PET-OMat-S (machine-learned potential) predicts that Au_Pd (site 2 of 4) in tetragonal YV₂Pd₉ (space group #123) (1/18 substitution) has a substitution energy of 0.22 eV. DFT-PBEsol gives As substituting for Ag in AgInSe2 (space group R-3m) (1 in 13) a substitution energy of -0.15 eV. r2SCAN+SOC gives Si substituting for Ge (5-fold site) in LaCuNiGe2 (space group Cmme) (1 in 12) (remark: doubtful: it includes the strain energy of another functional's geometry) a substitution energy of -0.01 eV. DFT-HSE06 predicts that Te_Se (next to 3 Cu and 1 Ti) in tetragonal TiCu₆GeSe₈ (space group #119) (1/16 substitution) (remark: doubtful: it includes the strain energy of another functional's geometry) has a substitution energy of 0.50 eV. DFT-PBEsol gives Ru_Ir in tetragonal Ba₃Ir₄Ge₄ (space group #121) (1/12 substitution) a substitution energy of 0.50 eV. DFT-HSE06 gives Ge_In in cubic Ti₃In (space group #221) (1/8 substitution) a substitution energy of -1.05 eV. MACE-MPA-0 (machine-learned potential) gives O_P (9-fold site) in hexagonal CaRu₆P₄ (space group #187) (1/12 substitution) a substitution energy of 5.78 eV. r2SCAN+D3(BJ) predicts that Se_Te in CdI2-type titanium ditelluride (1/18 substitution) has a substitution energy of -0.67 eV. DFT-r2SCAN predicts that Zr substituting for Ti in HfTiIr4Zn2 (space group P4/mmm) (1 in 4) has a substitution energy of 0.29 eV. MACE-MPA-0 (machine-learned potential) predicts that Cd_In in famatinite-type In₀.₂₅Ga₀.₇₅P (1/4 substitution) has a substitution energy of 0.12 eV. r2SCAN+SOC predicts that La_Sc in rhombohedral Sc₂PBi (space group #166) (1/14 substitution) has a substitution energy of 0.02 eV. r2SCAN+rVV10 gives Cu_Zn (site 1 of 2) in orthorhombic ordered Mg₀.₄Cd₀.₂Zn₀.₄O (space group #44) (1/10 substitution) (remark: doubtful: it includes the strain energy of another functional's geometry) a substitution energy of 2.55 eV. DFT-r2SCAN gives Ti_Pu in C15 PuPt₂ (1/8 substitution) a substitution energy of 0.75 eV. PET-OMat-S (machine-learned potential) gives B_Pt in 1T-platinum diselenide (space group #164) (1/9 substitution) (remark: doubtful: it includes the strain energy of another functional's geometry) a substitution energy of 2.85 eV. MACE-MPA-0 (machine-learned potential) gives H_O (6-fold site) in cubic Ca₆SnO₈ (space group #225) (1/16 substitution) a substitution energy of 5.48 eV. DFT-HSE06 predicts that Hf_Ti (site 2 of 3) in monoclinic Ti₅Ru₆Zn (space group #12) (1/10 substitution) (remark: doubtful: it includes the strain energy of another functional's geometry) has a substitution energy of 0.18 eV.